First-principles data

compound; symmetry; method; bulk modulus [GPa]
Ti4IrRh; P4/mmm; HSE06; 194